Nb2Ru3Co3 in P-4m2
functional: LDA
DOS near E_F (about ±0.4 eV): 1.088 states/eV per atom

CsCl-type LaHg in Pm-3m, (110) face, 8.3 Å thick film
functional: PET-OMAD-S (machine-learned potential)
surface formation energy: 0.65 J m-2

α-trimagnesium diantimonide, neutral native Mg interstitial (Mg_i), Mg-rich chemical potentials, 45 atoms per supercell, biaxial ε_∥ = -1.5% in (0001)
functional: optB86b-vdW
remark: doubtful: it includes the strain energy of another functional's geometry
formation energy E_f: 1.35 eV

AlAs (aluminium arsenide), Si atom occupying an As lattice site (SiAs), 1/27 substitution
functional: LDA
remark: doubtful: it includes the strain energy of another functional's geometry
energy of substitution: 2.21 eV

MgZn2O3 in Pmm2, La substituting for Mg, 1 in 8
functional: r²SCAN
a: 3.280 Å
b-axis lattice constant: 9.807 Å
length of lattice vector c: 4.544 Å
average bond length at the dopant site (4 nearest neighbors): 2.267 Å
ΔV_atom/V_atom: 3.234 %

InGa2Al2AsSb4 in C2
functional: PET-OMAD-S (machine-learned potential)
Hill shear modulus: 25.70 GPa
modulus of elasticity (Hill average): 65.85 GPa
highest zone-center phonon frequency of the computed cell: 328.1 cm^-1
formation energy referenced to the Imm2 phases of Ga3Al2AsSb4 and In3Al2AsSb4: 4.702 meV atom⁻¹
isotropic Poisson ratio (VRH): 0.281
calculated Vickers hardness (empirical relation): 3.880 GPa

Sc2Ge2S5 in P-3m1, isolated sheet, 1-layer
functional: optB88-vdW
calculated electronic band gap: 1.13 eV

WMoN2 in Cm
functional: PBE
DOS near E_F (about ±0.4 eV): 0.457 states/eV per atom

Hg2Sb2Te5 in P-3m1, neutral Te vacancy (next to 3 Sb), 36-atom cell, from the pure elements
functional: PET-MAD-S 1.6 (machine-learned potential)
remark: doubtful: it includes the strain energy of another functional's geometry
formation energy E_f: 0.89 eV

ZrSiS in P4/nmm, (100) surface, 5.3 Å film
functional: LDA
avg. NN distance r_NN: 2.519 Å
geometric slab thickness excluding atomic radii: 3.517 Å
closest atom–atom distance: 2.452 Å

Mo3VS8 in Pmm2, Re atom occupying a Mo lattice site (Re_Mo) (site 1 of 3), 1/6 substitution
functional: vdW-DF-cx
remark: doubtful: it includes the strain energy of another functional's geometry
energy of substitution: 1.27 eV

HfTiSi2 in P21/m, (010) surface, 5.6 Å film
functional: PBE
DOS near E_F (about ±0.2 eV): 0.509 states/eV per atom